PBEsol ΔSCF on r2SCAN+rVV10 geometries gives an In atom (in CH3In; bonded to C, and to 4 O of the surface) of the adsorbed product of the step O-H* + O-InMe2* → (O)2InMe* + CH4 (earlier: InMe3 binds at O-H and loses Me as CH4) on hydroxylated rutile SnO₂(110) with 4.7 terminal and 4.7 bridging OH per nm² (adsorption density 0.78 nm⁻²) (remark: not checked against measurements; the product may have lower forms) an indium 3d5/2 core-electron binding energy relative to that of In bonded to 3 C in an isolated In(CH₃)₃ molecule of -0.36 eV.
PBEsol on HSE06 geometries gives Mo replacing Al (Mo(Al)) in corundum (aluminum oxide) (charge -1, spin 1, about C3 symmetry, nucleus: Mo with 6 O at 2.10 to 2.12 Å, part of the defect and with the most spin) (remark: transition-metal guests' couplings missed their lab check; the orbital term is left out, and may be large) an A_iso(⁹⁵Mo) of 69.5 MHz and an anisotropic ⁹⁵Mo hyperfine constant b (A∥ = a + 2b) of 15.2 MHz.
r2SCAN on HSE06 geometries gives the O-Zr pair (Oᵢ–Zr(Hf)) in hafnia (HfO₂) [Pca2₁] (charge -1, spin 1/2, about C1 symmetry, nucleus: Hf with 8 O at 2.06 to 2.48 Å, 2.1 Å from the atom with the most spin) (remark: this charge is never the stable one; the electron may be partly the host's own) an atomic spin population (Voronoi partitioning) of -0.011 electrons.
G0W0@ωB97X-D3(BJ)//ωB97X-D3(BJ) predicts that gaseous Sc(iPr)Cl2 (name: dichloro(isopropyl)scandium) (remark: not checked against measurements) has a binding energy of occupied level 13, counted from the highest, with levels of like energy grouped of 23.1 eV, a binding energy of occupied level 14, counted from the highest, with levels of like energy grouped of 23.8 eV, a binding energy of occupied level 15, counted from the highest, with levels of like energy grouped of 25.2 eV and a binding energy of occupied level 16, counted from the highest, with levels of like energy grouped of 39.4 eV.
one-shot HSE06 on r2SCAN+rVV10 orbitals and geometries predicts that an antipolar Pbca Hf₀.₅Zr₀.₅O₂ (211) slab in vacuum (5 cation layers) (layered order with alternate Hf and Zr planes, 10.0 × 5.2 × 5.1 Å reference cell for indices, +1.5% biaxial lattice strain, no surface passivation) (remark: not checked against measurements; it may have no barrier to the lower form; only metastable; the k-mesh can miss a band edge) has an ionization energy (IE) on the side with the higher vacuum energy of 7.74 eV, an ionization potential (IP) at the face with the lower vacuum level of 7.69 eV, a χ (face with higher E_vac) of 2.46 eV, a χ (surface with lower E_vac) of 2.42 eV and a calculated VBM–CBM gap (counting any surface states) of 5.3 eV.
HSE06 on r2SCAN geometries gives an O atom (bonded to 1 In, 1 Ga and 2 Zn; 2.91 Å from the defect) at an O vacancy holding one H (charge +1; as H on metal; the missing O was bonded to 2 Ga and 1 Zn; nearest metals Ga at 1.7 Å, Zn at 2.1 Å, Ga at 2.4 Å, Zn at 3.5 Å and Zn at 3.6 Å) in non-crystalline In–Ga–Zn oxide with [In]:[Ga]:[Zn] = 1:1:2 (remark: such values missed their lab check; a learned potential made the glass) a C_Q (e²qQ/h) of ¹⁷O of 3.47 MHz.
CCSD(T) with a fixed core hole on r2SCAN+rVV10 geometries gives a Cl atom (bonded to Si; one of 3 alike) of gaseous trichloro(methyl)silane (SiMeCl3) (gas phase, single molecule) a Cl 2p3/2 BE shift (reference: Cl attached to H in HCl vapor) of -1.01 eV.
PBEsol on HSE06 geometries predicts that Tc on Ge's site in rutile GeO2 [P42/mnm] (charge +1, spin 1, about C2h symmetry, nucleus: O with 1 Tc at 1.91 Å and 2 Ge at 1.91 Å, 1.91 Å from the atom with the most spin, mean of 2 alike) (remark: the ground state is unsure) has an isotropic ¹⁷O HFCC of 2.75 MHz, a ¹⁷O dipolar hyperfine coupling T (A∥ = a_iso + 2T) of 2.11 MHz, a ¹⁷O quadrupolar coupling constant C_Q of 4.13 MHz and an atomic spin population (Voronoi partitioning) of 0.013 electrons.
LC-ωPBE-D3(BJ)/SMD//B3LYP-D4 with no outer waters predicts that the aqueous conversion of [Zr(C6H10NO4)(OH)(H2O)2] (capped octahedral, singlet, ligand bound by 2 alcohol O, 1 amine N and 1 carboxyl O) to [Zr(C6H10NO4)(OH)(H2O)] (octahedral, singlet, ligand bound by 2 alcohol O, 1 amine N and 1 carboxyl O) (balanced by liquid water; ligand, in any protonation state: bicinate) (remark: not checked against measurements) has a standard free energy change ΔG° at 25 °C of -2.8 kJ mol⁻¹.
LAK on r2SCAN geometries predicts that a Ga atom (bonded to 5 O at 1.89 to 2.04 Å) in amorphous In-Ga-O with In:Ga = 1:2 (undefected host, quenched structure no. 3) (remark: such values missed their lab check; a learned potential made the glass) has a ⁷¹Ga quadrupolar coupling constant C_Q of 12.7 MHz.
HSE06 gives O vacancy in amorphous In–Zn–O with a cation ratio In:Zn of 1:2 (O site with 2 In + 2 Zn neighbours, averaged over 9 sites) (remark: a learned potential made the glass; not checked against measurements) a minimum single-hop barrier for vacancy migration, q = +2 of 0.50 eV.
PBEsol predicts that the band of the symmetric Si-N stretch of NH bonded to two Si (mixed with the rock of CH3 bonded to Si; symmetric Si-C stretch of CH3 bonded to Si; one mode per cell) at the reacting site after the step N-H* + SiMe3Cl → N-SiMe2Cl* + CH4 on β-Si₃N₄(0001) functionalized with NH₂ at 6.0/nm² and NH at 6.0/nm² (cell covering 1.5 square nanometres) (remark: not checked against measurements; the product may have lower forms; less sure, as it couples to atoms that were held) has an integrated IR absorption intensity per cell, polarised along the surface normal of 1.6 km/mol.
PBEsol on r2SCAN geometries gives Pt on Ir's site in amorphous Ir45Ta55 (mean over sites) (remark: not checked against measurements; a learned potential made the glass; only 2 sites gave a value; sites were chosen for an easy hop of the host's atom) a solute–vacancy binding energy for an adjacent Ir vacancy (positive = attraction) of 0.05 eV and a migration barrier into a neighboring Ir vacancy of 1.04 eV.
r2SCAN ΔSCF on r2SCAN+rVV10 geometries predicts that a C atom (in CH3O; bonded to 3 H and O) of the adsorbed product of the step MeOH → OMe* + H* (MeOH dissociates at a bond to H) on bare TiN(100) (coverage 0.86 per nm²) (remark: not checked against measurements; the program warned about the relaxation's electronic state; the product may have lower forms; the hole is probably overscreened in this small cell) has a core-level C 1s binding-energy shift (relative to C bonded to 3 H and O in gaseous MeOH, after adding the adsorbate-free surface's work function) of -2.94 eV and a final-state (screening) part of the C 1s shift (relative to C bonded to 3 H and O in gaseous MeOH, after adding the adsorbate-free surface's work function) of -2.40 eV.
r2SCAN+rVV10//rev-vdW-DF2 gives the hydrogen adatom on the (321) face of molybdenum with a pre-existing adlayer of 2.4 2,4-pentanedionate ligands per nm² (1.67 nm² cell, acac: acetylacetonate) (remark: the same calculation in rev-vdW-DF2 missed its lab check on clean surfaces) a formation energy w.r.t. H₂ gas of -0.90 eV.
PBEsol ΔSCF on HSE06 geometries predicts that a Si atom (bonded to 1 O at 1.55 Å and 3 Si at 2.36 to 2.41 Å; 1.5 Å from the defect's centre; 0.7 Å into the Si from the interface) at an O dangling bond (backed by one Si) (charge -1; 0.8 Å into the amorphous SiO2 from the interface) in a stack of Si(111) with an overlayer of SiO₂ (model 2) (remark: atoms' shifts narrowly missed their lab check; one small model of the interface; the frozen core made Si's shifts 12% too large in test molecules) has a Si 2p core-level shift relative to the same atom in the defect-free structure of -1.35 eV, an initial-state Si 2p binding energy shift relative to the same atom in the defect-free structure of -1.44 eV and a Si 2p chemical shift due to final-state effects, relative to the same atom in the defect-free system of 0.09 eV.
optB86b-vdW predicts that a bilayer of H-WSTe (S-W-Te from the bottom) on H-WSTe (Te-W-S from the bottom) in AbA BcB stacking (stacking listed bottom to top, anions in uppercase) (remark: not checked against measurements) has a change in electrostatic potential from the bottom vacuum to the top vacuum of -82.4 mV, an ω_shear (rigid layers) of 15.4 cm⁻¹, an interlayer breathing mode of rigid layers of 26.5 cm⁻¹, an energy spacing between the highest and second-highest valence bands at K of 83 meV and a change in average atomic-site electrostatic potential from the bottom layer to the top layer of -81.9 mV.
PBEsol ΔSCF on r2SCAN+rVV10 geometries gives a surface In atom (bonded to 5 O, and to O of the adsorbate; 1.2 Å below the adsorbate-free surface's top heavy atom) beside the adsorbed product of the step O-Sn(OMe)3* + H2O → O-Sn(OH)(OMe)2* + MeOH (earlier: Sn(OMe)4 monomer binds at O-H and loses OMe as MeOH) on amorphous InGaZnO₄ surface at a coverage of 6.9 OH per nm² (adsorption density 0.86 nm⁻²) (remark: its lab check passed, but had no case like this; one small patch, and a learned potential made the glass; the surface is metastable, as it has a lower form; its calibration, in a metal, may not carry over; the product may have lower forms) a binding energy E_b of the indium 3d5/2 level with respect to the vacuum level of the surface without adsorbates (calibrated to one measured line) of 449.33 eV.
LAK on r2SCAN geometries gives an O atom (bonded to 3 In; 2.74 Å from the defect) at an O vacancy (charge +2; the missing O was bonded to 2 In and 2 Ga; nearest metals Ga at 2.0 Å, Ga at 2.1 Å, In at 2.4 Å, In at 2.5 Å and Ga at 3.2 Å) in amorphous In-Ga-O with In:Ga = 1:1 (remark: such values missed their lab check; a learned potential made the glass) a C_Q (e²qQ/h) of ¹⁷O of 3.97 MHz.
HSE06 gives C replacing In (C(In)) in ordered In₀.₂₅Al₀.₇₅P [P4̄3m] (atomically ordered alloy) (remark: a charge may not be stable; this method missed its lab check on levels) a ZPL position for hole capture by a center of charge 0 of 1.71 eV, a lattice relaxation energy for hole capture by the 0 charge state of 0.88 eV, a mean energy of the phonons coupled to hole capture by a centre of charge 0 of 24 meV, a HR factor S, lower limit (h⁺ capture, charge state 0) of 36.9, a classical NMP hole-capture barrier (initial charge state 0) of 0.20 eV and a luminescence band maximum for radiative capture of a hole by the defect with charge 0 of 0.83 eV.
r²SCAN predicts that an O atom (bonded to 1 In and 3 Zn; 3.21 Å from the defect) at an O vacancy (charge 0; the missing O was bonded to 3 In; nearest metals In at 2.0 Å, In at 2.3 Å, In at 2.6 Å, Zn at 3.2 Å and Zn at 3.3 Å) in amorphous In-Zn-O with In:Zn = 1:1 (remark: such values missed their lab check; a learned potential made the glass; it may ionize in a larger cell) has a C_Q (e²qQ/h) of ¹⁷O of -1.86 MHz and a η_Q of 0.77.
ωB97X-D3(BJ) gives the post-reaction adduct of the vapor-phase silylation Ta(N(CH₃)₂)5 + Si₂H₆ → Ta(N(CH₃)₂)4(SiH₃) + SiH₃N(CH₃)₂ (spin singlet) a distance between the Si and N atoms that become bonded in the reaction of 1.72 Å and a Mayer bond order for the silicon–nitrogen bond established in the course of the reaction of 1.07.
PBEsol ΔSCF on r2SCAN+rVV10 geometries predicts that a C atom (in C2H7NOZr; bonded to 3 H and N; one of 2 alike) of the adsorbed product of the step (O)2Zr(NMe2)2* + H2O → (O)2Zr(NMe2)(OH)* + HNMe2 (earlier: Zr(NMe2)4 binds at O-H and loses NMe2 as HNMe2, then the grafted group loses NMe2 as HNMe2 to another O-H) on hydroxylated m-ZrO₂(1̄11) slab with 4.5 bridge-bonded OH per nm² of surface (adsorption density 0.75 nm⁻²) (remark: not checked against measurements; the product may have lower forms) has a carbon 1s core-level binding-energy shift relative to gas-phase TDMAZ C bonded to 3 H and N, averaged over 8 atoms of -1.18 eV.
r2SCAN+rVV10 predicts that a slab model of the monoclinic HfO₂ (001) surface (P21/c, free-standing, 6 cation layers) (2×1 surface cell, unpassivated surfaces, 2 La_Hf and 1 V_O per 53 Å² supercell, dopants in the central layers of the slab) (remark: not checked against measurements; the doped film is only metastable) has a mean change on doping in the bond vectors of cation layer 1, counted from the surface, mean of both faces of 0.07 Å, a mean change on doping in the bond vectors of cation layer 2, counted from the surface, mean of both faces of 0.14 Å and a mean change on doping in the bond vectors of cation layer 3, counted from the surface, mean of both faces of 0.42 Å.